Simulation summary

Calculations on InLaO (space group P4/nmm) with DFT-r2SCAN yield a crystallographic density Dx of 6.02 g/cm3, a signed distance to the hull of all other phases (positive above) of 74 meV atom⁻¹, a cohesion energy of 5.29 eV atom⁻¹ and a Fermi-level density of states of 0.47 per eV per atom.
Calculations on Ni7Si3 (space group C2/m) with DFT-r2SCAN yield a crystallographic density Dx of 7.76 g/cm3, a signed distance to the hull of all other phases (positive above) of 32 meV atom⁻¹, a cohesion energy of 5.12 eV atom⁻¹ and a Fermi-level density of states of 0.52 per eV per atom.
With DFT-r2SCAN, we obtain for Mg3S2Se (space group Cc) a crystallographic density Dx of 2.51 g/cm3, a signed distance to the hull of all other phases (positive above) of 27 meV atom⁻¹ and a cohesion energy of 3.84 eV atom⁻¹.
Calculations on hcp Zn (space group P63/mmc) with vdW-DF-cx yield a crystallographic density Dx of 7.59 g/cm3, a signed distance to the hull of all other phases (positive above) of -2 meV atom⁻¹ and a Fermi-level density of states of 0.19 per eV per atom. Measurements on it find a density of 7.14 g/cm³ (hexagonal close-packed).
Calculations on In7Mg2 (space group C2/m) with DFT-r2SCAN yield a crystallographic density Dx of 6.41 g/cm3, a signed distance to the hull of all other phases (positive above) of 21 meV atom⁻¹, a cohesion energy of 2.30 eV atom⁻¹ and a Fermi-level density of states of 0.39 per eV per atom.
Calculations on BO3Y (space group Cmcm) with DFT-r2SCAN yield a crystallographic density Dx of 4.50 g/cm3, a signed distance to the hull of all other phases (positive above) of -80 meV atom⁻¹ and a cohesion energy of 7.11 eV atom⁻¹.
Calculations on C3NY8 (space group R-3m) with DFT-r2SCAN yield a crystallographic density Dx of 4.67 g/cm3, a signed distance to the hull of all other phases (positive above) of 12 meV atom⁻¹, a cohesion energy of 5.68 eV atom⁻¹ and a Fermi-level density of states of 0.49 per eV per atom.
Calculations on Cs6S4Sc (space group P63mc) with r2SCAN+rVV10 yield a crystallographic density Dx of 3.74 g/cm3, a signed distance to the hull of all other phases (positive above) of -23 meV atom⁻¹, a cohesion energy of 3.40 eV atom⁻¹ and a Fermi-level density of states of 0.24 per eV per atom.
With r2SCAN+rVV10, we obtain for half-Heusler RhScTe a crystallographic density Dx of 7.48 g/cm3, a signed distance to the hull of all other phases (positive above) of -80 meV atom⁻¹ and a cohesion energy of 5.38 eV atom⁻¹.
Calculations on Mg2GeSe4 (space group Pnma) with r2SCAN+rVV10 yield a crystallographic density Dx of 4.38 g/cm3, a signed distance to the hull of all other phases (positive above) of -21 meV atom⁻¹ and a cohesion energy of 3.63 eV atom⁻¹.
Calculations on Pd2Se (space group Pnma) with r2SCAN+rVV10 yield a crystallographic density Dx of 9.87 g/cm3, a signed distance to the hull of all other phases (positive above) of 94 meV atom⁻¹, a cohesion energy of 4.05 eV atom⁻¹ and a Fermi-level density of states of 0.56 per eV per atom.
With r2SCAN+rVV10, we obtain for GaGeTe (space group R-3m) a crystallographic density Dx of 5.40 g/cm3, a signed distance to the hull of all other phases (positive above) of -3 meV atom⁻¹ and a cohesion energy of 3.48 eV atom⁻¹. In the lab, it shows a density of 5.46 g/cm³ (rhombohedral, calculated from lattice parameters, X-ray).
Calculations on Y3VO6 (space group Ibca) with DFT-r2SCAN yield a crystallographic density Dx of 5.00 g/cm3, a signed distance to the hull of all other phases (positive above) of 100 meV atom⁻¹ and a cohesion energy of 6.89 eV atom⁻¹.
Calculations on Cd3AlO4 (space group I-42m) with DFT-r2SCAN yield a crystallographic density Dx of 6.09 g/cm3, a signed distance to the hull of all other phases (positive above) of 95 meV atom⁻¹, a cohesion energy of 3.98 eV atom⁻¹ and a Fermi-level density of states of 0.11 per eV per atom.
Calculations on Nb4O15Sr5 (space group P-3c1) with DFT-r2SCAN yield a crystallographic density Dx of 5.45 g/cm3, a signed distance to the hull of all other phases (positive above) of -20 meV atom⁻¹ and a cohesion energy of 6.44 eV atom⁻¹. When Nb4O15Sr5 (phase not stated) is measured, the density is 5.49 g/cm³ (from XRD lattice parameters).
Calculations on Mg3Ru2 (space group P4132) with DFT-r2SCAN yield a crystallographic density Dx of 5.54 g/cm3, a signed distance to the hull of all other phases (positive above) of -136 meV atom⁻¹, a cohesion energy of 3.68 eV atom⁻¹ and a Fermi-level density of states of 0.36 per eV per atom.
Calculations on pyrite-type MgSe2 (space group Pa-3) with DFT-r2SCAN yield a crystallographic density Dx of 4.46 g/cm3, a signed distance to the hull of all other phases (positive above) of -12 meV atom⁻¹ and a cohesion energy of 3.25 eV atom⁻¹.
With DFT-r2SCAN, we obtain for Cu3Se4Si (space group I-42m) a crystallographic density Dx of 5.41 g/cm3, a signed distance to the hull of all other phases (positive above) of -16 meV atom⁻¹, a cohesion energy of 3.67 eV atom⁻¹ and a Fermi-level density of states of 0.70 per eV per atom.
With DFT-r2SCAN, we obtain for CoNiPr4 (space group Pmc21) a crystallographic density Dx of 7.15 g/cm3, a signed distance to the hull of all other phases (positive above) of 61 meV atom⁻¹ and a Fermi-level density of states of 0.92 per eV per atom.
With DFT-r2SCAN, we obtain for AsCa2I (space group R-3m) a crystallographic density Dx of 3.77 g/cm3, a signed distance to the hull of all other phases (positive above) of -45 meV atom⁻¹ and a cohesion energy of 3.72 eV atom⁻¹.
Calculations on CuTa2 (space group I4/mmm) with DFT-r2SCAN yield a crystallographic density Dx of 14.70 g/cm3, a signed distance to the hull of all other phases (positive above) of 177 meV atom⁻¹, a cohesion energy of 6.43 eV atom⁻¹ and a Fermi-level density of states of 0.69 per eV per atom.
Calculations on BiNaRh (space group Pnma) with r2SCAN+rVV10 yield a crystallographic density Dx of 8.46 g/cm3, a signed distance to the hull of all other phases (positive above) of 70 meV atom⁻¹, a cohesion energy of 3.41 eV atom⁻¹ and a Fermi-level density of states of 0.41 per eV per atom.
Calculations on GdKTe2 (space group R-3m) with DFT-r2SCAN yield a crystallographic density Dx of 5.16 g/cm3, a signed distance to the hull of all other phases (positive above) of -153 meV atom⁻¹ and a cohesion energy of 4.00 eV atom⁻¹.
With DFT-PBEsol, we obtain for Nb5Sb4 (space group I4/m) a crystallographic density Dx of 8.48 g/cm3, a signed distance to the hull of all other phases (positive above) of -13 meV atom⁻¹ and a Fermi-level density of states of 0.47 per eV per atom. As measured, it has a density of 8.17 g/cm³.